Simulation summary

At the r²SCAN level, triclinic Bi4 Hg1 Pd6 Sr1 (P1̄) shows a K_0 of 73 GPa. At the r²SCAN level, hexagonal B2 Lu1 Rh3 (P6/mmm) shows a K_0 of 232 GPa. According to r²SCAN, trigonal Mg5 O15 Ta4 (P3̄c1) has a K_0 of 176 GPa. At the r²SCAN level, pyrochlore Sc₂Ge₂O₇ shows a K_0 of 235 GPa. According to r²SCAN, orthorhombic P16 Pt16 Sr1 Y15 (Fmm2) has a K_0 of 134 GPa. According to r²SCAN, Sr3Ni2In3 (Cmcm) has a K_0 of 42 GPa. At the r2SCAN+rVV10 level, tetragonal Ba1 La1 Sn1 (I4/mmm) shows a K_0 of 32 GPa. According to r2SCAN+rVV10, trigonal Cs2 F6 Hf1 (P3̄m1) has a K_0 of 30 GPa. According to r²SCAN, ScMoO4 (P-1) has a K_0 of 179 GPa. According to r2SCAN+rVV10, tetragonal Ag1 Ge1 In1 Se4 (I4̄) has a K_0 of 37 GPa. According to r²SCAN, tetragonal Ni2 Se2 Tl1 (I4/mmm) has a K_0 of 48 GPa. According to r²SCAN, La4Ni2Ru (I-42d) has a K_0 of 51 GPa.